{"compound": "Hf4Bi4Ba3K5O24", "space_group": "P-43m, no. 215", "method": "a learned potential, on a structure that the potential relaxed and DFT didn't", "volume by a learned potential, on a structure that it relaxed and DFT didn't [Å³ per atom]": 14.18, "formation energy by a learned potential, on a structure that it relaxed and DFT didn't [eV per atom]": -2.384, "energy above rivals by a learned potential, on a structure that it relaxed and DFT didn't [meV per atom]": 21}
{"compound": "Li3NiCu4B2", "space_group": "P4/mbm", "method": "a learned potential, on a structure that the potential relaxed and DFT didn't", "volume by a learned potential, on a structure that it relaxed and DFT didn't [Å³ per atom]": 10.97, "formation energy by a learned potential, on a structure that it relaxed and DFT didn't [eV per atom]": 0.064, "energy above rivals by a learned potential, on a structure that it relaxed and DFT didn't [meV per atom]": 201}